Computed values

1. monoclinic AgInTe3Zn(010) slab (No. 8): HSE06, as a correction to r²SCAN+rVV10 ionization potential from the HSE06 hybrid functional 5.21 eV, EA (HSE06, most stable surface) 4.19 eV
2. orthorhombic As3Ga2InTeZn(110) slab (No. 36), against: TiO2: HSE06, as a correction to r²SCAN+rVV10 ionization potential from the HSE06 hybrid functional 5.13 eV, depth of the HSE06 conduction band minimum below the vacuum level 3.96 eV
3. orthorhombic GeO6Si2(100) slab (No. 62), against: GaAs: HSE06, as a correction to r²SCAN ionization potential from the HSE06 hybrid functional 9.60 eV, depth of the HSE06 conduction band minimum below the vacuum level 3.64 eV
4. N2H8ThW6S20Br8Cl6 (P-1), (001) surface, against: water: HSE06, as a correction to r²SCAN+rVV10 (remark: from the mean of two faces 0.6 eV apart) ionization potential from the HSE06 hybrid functional 5.87 eV, depth of the HSE06 conduction band minimum below the vacuum level 2.84 eV
5. orthorhombic As2Cs4Mg3S2(100) slab (No. 66): HSE06, as a correction to r²SCAN+rVV10 ionization potential from the HSE06 hybrid functional 2.24 eV, EA (HSE06, most stable surface) -0.46 eV
6. monoclinic AlTe(20-1) slab (No. 12): HSE06, as a correction to r²SCAN+rVV10 ionization potential from the HSE06 hybrid functional 5.10 eV, depth of the HSE06 conduction band minimum below the vacuum level 3.26 eV
7. tetragonal MgRb2Se2SiTe2(110) slab (No. 113): HSE06, as a correction to r²SCAN+rVV10 ionization potential from the HSE06 hybrid functional 3.58 eV, EA (HSE06, most stable surface) 0.88 eV
8. monoclinic ordered NdGa0.5Al0.5O3(010) slab (No. 14), against: GaN: HSE06, as a correction to r²SCAN (remark: about 0.5 eV less on a face of like energy; 4f levels left out) ionization potential from the HSE06 hybrid functional 7.65 eV, depth of the HSE06 conduction band minimum below the vacuum level 1.42 eV